Calculated properties

- SnGe2C3Si2 (space group P1, triclinic), +1.2% biaxial strain parallel to (001): DFT-r2SCAN volume 15 Å^3/atom
- BaNbSb2 (space group R-3m): DFT-PBEsol computed E_g 0.0 eV
- InZrN2 (space group Fd-3m): WC computed E_g 0.0 eV
- silicon carbide (space group P3m1, trigonal): DFT-r2SCAN conduction-band effective mass 0.35 m_e [measured: SiC (α, wurtzite, P63mc): electron mass = 0.6 m_e]
- LaCu7O12 (space group Im-3, cubic): DFT-PBEsol density of states within about 0.4 eV of the Fermi energy 0.472 states/eV per atom
- SiZrTi2O8 (space group P422, tetragonal): DFT-r2SCAN formation energy per atom -2.9 eV per atom
- Al4AsSb3 (space group Pc, monoclinic): PBE0 computed E_g 2.3 eV
- CsCl-type IrAl: PET-MAD-S 1.6 (machine-learned potential) volume 13 Å^3/atom